Formula  Space group  System  experiment  Functional  Bulk modulus [GPa]
lead selenide PbSe  Fm-3m, no. 225  on the lattice of PbS  unstrained PbSe (cubic, Fm-3m): bulk modulus = 47.7 GPa (from single-crystal elastic constants)  GGA-PBEsol  82
scandium gallium aluminum oxide ScGa2AlO6  Cm, no. 8  -  -  SevenNet-l3i5 (machine-learned potential)  150
RuCu  R-3m  -  -  MACE-MPA-0 (machine-learned potential)  212
Zn4Te3Se  P-43m  -  -  Stillinger-Weber (force field)  64
Sb2SSeTe  R3m, no. 160  -  -  PBE+D3(BJ)  41
scandium indium nitride Sc5In2N7  C2/m, no. 12  -  -  PET-OMat-S (machine-learned potential)  182
yttrium aluminum nitride Y2AlN3  Immm, no. 71  -  -  r²SCAN  180
YGaN2  P4/mmm  -  -  MACE-MPA-0 (machine-learned potential)  158